Calculations on lead scandium tantalate (P4/mmm, tetragonal) (constrained to the Pb₂AlTaO₆ lattice) with HSE06 yield a calculated smallest direct gap of 2.767 eV.